Computed values

| Compound | Symmetry | System | Method | Result |
|---|---|---|---|---|
| Zr6BP2 | P-62m, no. 189 | - | r²SCAN | ⟨ε2^inter⟩ (800–2500 nm) 32 |
| Ga2Se2S | Cc, no. 9 | - | r²SCAN | hydrostatic pressure coefficient of the energy gap 53.1 meV/GPa; theoretical hydrostatic deformation potential of the gap (dE_g/dlnV) -1.86 eV; theoretical rate of change of the minimum vertical gap with the natural logarithm of volume -1.86 eV; K 35.0 GPa |
| Ba8IrAu2 | C2/m, no. 12 | - | r2SCAN+rVV10 | bulk modulus B0 12 GPa |
| ZrTa2AlC2 | P6_3/mmc, no. 194 | - | r²SCAN | minimum Ta–C interatomic distance 2.17 angstrom; minimum Zr–C interatomic distance 2.34 angstrom; minimum Ta–Al interatomic distance 2.86 angstrom |
| RbCuPS4 | I4/mcm, no. 140 | - | r2SCAN+rVV10 | magnitude of the S quadrupole coupling constant 27.9 MHz; highest S NQR frequency 14.7 MHz |
| Ca4Rh7Sn6 | Im-3m, no. 229 | - | r²SCAN | imaginary part of the interband dielectric function at 3 eV 10; imaginary part of the interband dielectric function at 5 eV 5.9 |
| InNb4Te4Se4 | R3m | - | r2SCAN+rVV10 | elastic tensor component C11 87.3 GPa; elastic tensor component C12 48.1 GPa; elastic tensor component C13 33.0 GPa; elastic tensor component C33 108 GPa; elastic tensor component C44 10.9 GPa; elastic tensor component C14 -4.3 GPa |
| La2PdTe | Cmcm, no. 63 | - | r2SCAN+rVV10 | volume 30 Å³/atom |
| K3MnSc3Se8 | R-3m, no. 166 | - | r2SCAN+rVV10 shifted to the HSE06 gap | ordinary index no at 589 nm (E ⊥ c) 2.80; refractive index along the c axis at 589 nm 2.59 |
| Ce2PuSb2N2 | C2/m, no. 12 | 121Sb Mössbauer spectroscopy | r²SCAN | Sb IS vs. InSb 0.28 mm/s; antimony nuclear quadrupole coupling e²Qq -10.93 mm/s; EFG Vzz (Sb) 24.9 ×10²¹ V/m²; asymmetry parameter η of the Sb EFG tensor 0.07 |
| Pd4Au4Zn | I4/mmm, no. 139 | - | r²SCAN | Fermi-level density of states 0.34 per eV per atom |
| Ca2ZnGa | Amm2, no. 38 | - | r²SCAN | volume 26 Å³/atom |